Ba$_8$SrPd$_4$ [C2/m, no. 12] | r2SCAN | worst-axis ρ$_{0λ}$ 82.5 ×10⁻¹⁶ Ω m² | transport spin polarisation -7 %
MgFe$_3$Rh$_4$ [R-3m, no. 166] | r2SCAN | worst-axis ρ$_{0λ}$ 25.3 ×10⁻¹⁶ Ω m² | transport spin polarisation 89 %
HoCuP$_2$ [P4/nmm, no. 129] | r2SCAN | worst-axis ρ$_{0λ}$ 276 ×10⁻¹⁶ Ω m²
Ca$_5$Pt$_2$In [I4/mcm, no. 140] | r2SCAN | worst-axis ρ$_{0λ}$ 61.9 ×10⁻¹⁶ Ω m²
Rh$_2$Te$_3$ [R-3c, no. 167] | r2SCAN | worst-axis ρ$_{0λ}$ 45.1 ×10⁻¹⁶ Ω m²
Pd$_6$Pt$_5$In [Cmmm, no. 65] | r2SCAN | worst-axis ρ$_{0λ}$ 9.60 ×10⁻¹⁶ Ω m²
YTaCo2 [P4/mmm] | r2SCAN | worst-axis ρ$_{0λ}$ 56.2 ×10⁻¹⁶ Ω m²
Mg$_4$PdAu$_5$ [P4/mmm, no. 123] | r2SCAN | worst-axis ρ$_{0λ}$ 10.9 ×10⁻¹⁶ Ω m²
TiNb [P2$_1$/m, no. 11] | r2SCAN | worst-axis ρ$_{0λ}$ 13.9 ×10⁻¹⁶ Ω m²
TaNiRhPd [Pmmm, no. 47] | r2SCAN | worst-axis ρ$_{0λ}$ 40.0 ×10⁻¹⁶ Ω m²
HfZr$_2$NbO [P4/mmm, no. 123] | r2SCAN | worst-axis ρ$_{0λ}$ 12.7 ×10⁻¹⁶ Ω m²
V$_2$Ga [Cmcm, no. 63] | r2SCAN | worst-axis ρ$_{0λ}$ 23.2 ×10⁻¹⁶ Ω m²